Calculated properties

According to SevenNet-l3i5 (machine-learned potential), tetragonal OScTi in No. 129 (remark: doubtful: it relaxed to a cell whose proportions differ from the given one's by over 8%) has a shear modulus (VRH average) of 38.29 GPa, an isotropic Young's modulus in the Voigt–Reuss–Hill (VRH) scheme of 105.5 GPa, a C11 of 190.0 GPa, a C12 of 118.6 GPa, a C13 of 129.3 GPa and a C33 of 163.9 GPa.

At the PET-MAD-S 1.6 (machine-learned potential) level, monoclinic As₂Cd₂PbSb₂Sn in No. 5 shows a shear modulus (VRH average) of 17.76 GPa, an isotropic Young's modulus in the Voigt–Reuss–Hill (VRH) scheme of 47.14 GPa, a highest Γ-point phonon frequency of the simulation cell of 202.7 cm^-1, an enthalpy of mixing ΔH_mix from the I212121 end members CdSnAsSb and CdPbAsSb of 1.423 meV per atom, a Poisson's ratio ν_H in the Hill approximation of 0.328 and a longitudinal sound speed in the polycrystalline material of 3.375 km/s.

According to PET-OMat-S (machine-learned potential), orthorhombic Pt₄Si₄Zr₃ in No. 71 has a shear modulus (VRH average) of 73.84 GPa, an isotropic Young's modulus in the Voigt–Reuss–Hill (VRH) scheme of 195.0 GPa, a Poisson's ratio ν_H in the Hill approximation of 0.320, a longitudinal sound speed in the polycrystalline material of 5.107 km/s, a transverse sound velocity v_t of the polycrystalline aggregate of 2.626 km/s and a Debye temperature from elastic constants of 344.3 K.

At the MACE-MPA-0 (machine-learned potential) level, CsKNa2Te2 in P-3m1 shows a shear modulus (VRH average) of 9.55 GPa, an isotropic Young's modulus in the Voigt–Reuss–Hill (VRH) scheme of 23.22 GPa, a C11 of 31.83 GPa, a C12 of 9.50 GPa, a C13 of 6.76 GPa and a C33 of 18.34 GPa.

At the Stillinger-Weber (force field) level, monoclinic Hg₂Te₅Zn₃ in No. 8 shows a shear modulus (VRH average) of 17.66 GPa, an isotropic Young's modulus in the Voigt–Reuss–Hill (VRH) scheme of 47.25 GPa, a Poisson's ratio ν_H in the Hill approximation of 0.338, a longitudinal sound speed in the polycrystalline material of 3.266 km/s, a transverse sound velocity v_t of the polycrystalline aggregate of 1.618 km/s and a Debye temperature from elastic constants of 173.2 K.

According to MACE-MPA-0 (machine-learned potential), tetragonal Pt₅TiV₄ in No. 123 has a shear modulus (VRH average) of 115.5 GPa, an isotropic Young's modulus in the Voigt–Reuss–Hill (VRH) scheme of 297.6 GPa, a C11 of 429.3 GPa, a C12 of 124.3 GPa, a C13 of 150.1 GPa and a C33 of 401.9 GPa.

According to PET-OMAD-S (machine-learned potential), tetragonal Al₄InY₅ in No. 123 has a shear modulus (VRH average) of 31.80 GPa, an isotropic Young's modulus in the Voigt–Reuss–Hill (VRH) scheme of 81.14 GPa, a C11 of 76.74 GPa, a C12 of 51.04 GPa, a C13 of 53.05 GPa and a C33 of 74.78 GPa.

According to PET-OMat-S (machine-learned potential), hexagonal AlAuC₂Nb₄ in No. 187 has a shear modulus (VRH average) of 81.56 GPa, an isotropic Young's modulus in the Voigt–Reuss–Hill (VRH) scheme of 211.0 GPa, a C11 of 276.2 GPa, a C12 of 94.82 GPa, a C13 of 131.0 GPa and a C33 of 267.3 GPa.

According to PET-OMat-S (machine-learned potential), monoclinic Al₅Cd₇Mn₂ in No. 5 (remark: doubtful: the cells may differ in a second way, such as a distortion that only some of them made, so their differences needn't come from the stated change) has a shear modulus (VRH average) of 10.80 GPa and an isotropic Young's modulus in the Voigt–Reuss–Hill (VRH) scheme of 30.37 GPa.

According to Stillinger-Weber (force field), triclinic Hg₇S₂Se₂Te₄Zn in No. 1 has a shear modulus (VRH average) of 16.52 GPa, an isotropic Young's modulus in the Voigt–Reuss–Hill (VRH) scheme of 44.71 GPa, a highest Γ-point phonon frequency of the simulation cell of 379.4 cm^-1, an enthalpy of mixing ΔH_mix from the Cm end members Zn₄SeTe₂S and Hg₄SeTe₂S of 7.861 meV per atom, a Poisson's ratio ν_H in the Hill approximation of 0.353 and a longitudinal sound speed in the polycrystalline material of 3.046 km/s.

According to SevenNet-l3i5 (machine-learned potential), B1 zinc oxide has a shear modulus (VRH average) of 60.03 GPa, an isotropic Young's modulus in the Voigt–Reuss–Hill (VRH) scheme of 161.3 GPa, a C11 of 227.9 GPa, a C12 of 143.5 GPa, a C44 of 76.05 GPa and a Poisson's ratio ν_H in the Hill approximation of 0.343. Measurements on ZnO (P63mc) find a Young's modulus of 119 GPa (ceramic, 298 K, 0.5% porosity) and a Poisson's ratio of 0.358 (single crystal). Measurements on ZnO (wurtzite, P63mc) find a shear modulus of 46 GPa (Voigt average from measured single-crystal stiffnesses).

According to PET-MAD-S 1.6 (machine-learned potential), monoclinic BaCa₃Sb₄Sn₂ in No. 5 has a shear modulus (VRH average) of 19.14 GPa, an isotropic Young's modulus in the Voigt–Reuss–Hill (VRH) scheme of 49.57 GPa, a highest Γ-point phonon frequency of the simulation cell of 173.2 cm^-1, an enthalpy of mixing ΔH_mix from the Immm end members Ba₂SnSb₂ and Ca₂SnSb₂ of 24.77 meV per atom, a Poisson's ratio ν_H in the Hill approximation of 0.295 and a longitudinal sound speed in the polycrystalline material of 3.550 km/s.

According to HSE06, CaAsP2 in P-1 has a shear modulus (VRH average) of 31.47 GPa, an isotropic Young's modulus in the Voigt–Reuss–Hill (VRH) scheme of 78.66 GPa, a Poisson's ratio ν_H in the Hill approximation of 0.250, a longitudinal sound speed in the polycrystalline material of 5.253 km/s, a transverse sound velocity v_t of the polycrystalline aggregate of 3.034 km/s and a Debye temperature from elastic constants of 360.7 K.

At the SevenNet-0 (machine-learned potential) level, tetragonal IrNi₂Rh in No. 119 shows a shear modulus (VRH average) of 59.36 GPa, an isotropic Young's modulus in the Voigt–Reuss–Hill (VRH) scheme of 166.3 GPa, a C11 of 319.4 GPa, a C12 of 247.3 GPa, a C13 of 264.4 GPa and a C33 of 316.2 GPa.

At the Stillinger-Weber (force field) level, Cd3Hg2Te5 in Imm2 shows a shear modulus (VRH average) of 17.57 GPa, an isotropic Young's modulus in the Voigt–Reuss–Hill (VRH) scheme of 46.32 GPa, a Poisson's ratio ν_H in the Hill approximation of 0.318, a longitudinal sound speed in the polycrystalline material of 3.125 km/s, a transverse sound velocity v_t of the polycrystalline aggregate of 1.613 km/s and a Debye temperature from elastic constants of 166.2 K.

According to PET-OMAD-S (machine-learned potential), Sr2CaAg3 in P-3m1 has a shear modulus (VRH average) of 16.92 GPa, an isotropic Young's modulus in the Voigt–Reuss–Hill (VRH) scheme of 43.48 GPa, a C11 of 57.25 GPa, a C12 of 22.71 GPa, a C13 of 21.29 GPa and a C33 of 57.74 GPa.